Computed values

| Crystal | Space group | System | Theory | Electron affinity [eV] |
|---|---|---|---|---|
| WO2F2 | Pmc21, orthorhombic | nanosheet, 1 layer | PBE | 6.8 |